r2SCAN+rVV10 predicts that the reaction AsH3(g) → AsH2* + H* (dissociative adsorption; AsH2 goes to the In atom and H to the P atom) at two top atoms that face each other across a trough (bare In and bare P) on pristine (110) facet of InP (lateral cell size 1.47 nm²) (remark: not checked against measurements) has a reactant adsorption energy (negative if bound) of -0.64 eV and an E(product) − E(separated reactants) of -0.75 eV.

rev-vdW-DF2 predicts that the HF* → F* + H* step on Al-terminated Al<sub>3</sub>Ta(110) carrying a preadsorbed fluorine density of 17.2 per nm² (lateral cell area: 1.4 nm²) (remark: this method missed its lab check on clean surfaces' barriers; the layer has a lower arrangement that the search missed; the surface itself rearranges; counts from the reactant's rearranged layer; the top may be too high, as its layer is in a higher form than the reactant's; may include a further rebuilding of the surface; the layer is metastable; it binds differently on the clean surface) has a change in transition-state energy from the clean surface, with both energies relative to the gas of 0.86 eV.

HSE06 ΔSCF on r2SCAN+rVV10 geometries gives a Si atom (in a molecule with no bond to the surface; bonded to F and 3 C) of intact adsorbed SiMe3F on amorphous SiO<sub>2</sub> with 4.1 OH groups/nm² (surface concentration Γ = 0.69 nm⁻²) (remark: not checked against measurements; one small patch, and a learned potential made the glass; the surface is metastable, as it has a lower form) a core-level Si 2p3/2 binding-energy shift (relative to Si bonded to F and 3 C in gaseous SiMe3F) of -0.47 eV.

transition-state theory on RPBE with PBEsol's prefactor predicts that a single niobium adatom at the B-type step edge, with its triangular microfacet, on rhodium (111) (remark: the same calculation in r2SCAN+rVV10 missed its lab check on barriers; the adatom is metastable, as it's lower once it enters or rearranges the surface; the prefactor is assumed, and may be tenfold off; only a scale, as the barrier is under 3 kT) has a rate constant k(25 °C) per path for descent of the step by the exchange mechanism of 9.9e+11 s⁻¹, a rate constant k(100 °C) per path for descent of the step by the exchange mechanism of 1.2e+12 s⁻¹, a rate constant k(250 °C) per path for descent of the step by the exchange mechanism of 1.5e+12 s⁻¹ and a rate constant k(400 °C) per path for descent of the step by the exchange mechanism of 1.8e+12 s⁻¹.